Computed values

Na2MnTeO6 (R3), spins ferromagnetic
functional: TM
remark: doubtful: it includes the strain energy of another functional's geometry
ΔE$_f$: -1.7 eV/atom

Ni$_2$Pt$_2$Co$_3$Mo (P-4m2), at 4 GPa
functional: PBEsol
a-axis length: 3.653 Å
c: 7.185 Å
density: 13.51 g cm⁻³
average distance from each atom to its closest neighbor: 2.546 Å
average nearest-neighbor distance at the 12-coordinate Mo site: 2.588 Å

PbSn2HgSe4 (Imma), Imma order with 46% unlike pairs
functional: HSE06
remark: doubtful: it includes the strain energy of another functional's geometry
ΔE$_f$: -0.4 eV/atom

Al$_2$CuRh$_3$ (P3m1)
functional: MACE-MPA-0 (machine-learned potential)
lowest zone-centre optic mode frequency (negative when imaginary): 58.24 cm⁻¹

MnAl (P4/mmm)
functional: WC
remark: not the ground state
total magnetic moment per atom: 0.0 μ_B/atom

GaIn$_5$P$_3$As$_3$ (Cm)
functional: MACE-MPA-0 (machine-learned potential)
volume: 27 Å3/atom

Ti$_2$TaSi$_2$C$_5$ (P3m1)
functional: MACE-MPA-0 (machine-learned potential)
remark: without LO-TO splitting
top zone-centre optical mode: 669 cm⁻¹

SrMoF6 (R-3m)
functional: PBEsol
electronic density of states near the Fermi level (within about 0.2 eV): 0.977 states/eV per atom
spin polarization near E$_F$: 100 %
maximum site-projected spin moment: 1.048 μB

Al$_9$PdAg$_5$ (R3), +3.6% biaxial strain in the (10-10) plane
functional: PBEsol
volume: 18 Å3/atom

C$_{30}$H$_{20}$ (P-1), at 2 GPa
functional: HISS
theoretical bandgap: 2.2 eV

Ti$_2$FeVMn$_4$N$_2$ (I4/mmm)
functional: PBEsol
remark: doubtful
total magnetic moment per atom: 0.1 μ_B/atom

InBiTe$_3$ (R3m)
functional: rVV10
volume: 34 Å3/atom